Computed values

GGA-PBE gives BaNd₂FeS₅ (space group I4/mcm) a length of lattice vector a of 7.886 Å and a unit-cell edge length c of 13.48 Å.
GGA-PBE predicts that AgZn₂InSe₄ (space group I-42m) has a hole effective mass (harmonic mean over directions) of 0.128 mₑ.
DFT-LDA predicts that RuSi (space group Fm-3m) (remark: doubtful) has a DOS within ~0.2 eV of E_F of 0.256 states/eV per atom and a mean magnitude of the group velocity on the Fermi surface of 2.925 10⁵ m/s.
GGA-PBEsol gives Sr₃HfTiO₇ (space group I4mm) a volume of 13.7 Å³ per atom.
PBE0 gives InB₅N₆ (space group P-62m) a calculated minimum direct band gap of 5.288 eV.
GGA-PBEsol gives TaNbAsP (space group Imm2) (-0.8% biaxial strain in the (100) plane) (remark: doubtful: the k-mesh, or the interpolation on it, may be too coarse) a DOS within ~0.2 eV of E_F of 0.148 states/eV per atom.
GGA-PBE predicts that KO₃Br (space group R3m) (+2.4% uniaxial strain along [1-100]) (remark: without LO-TO splitting) has a highest Γ-point phonon frequency of 758 cm^-1.
MACE-MPA-0 (machine-learned potential) gives Mn₃Co₂Ni₇ (space group P2/m) (-1.6% biaxial strain in the (001) plane) a strain energy of 6.906 meV per atom and a mean in-plane stress σ_∥ (positive = tensile) of -6.179 GPa.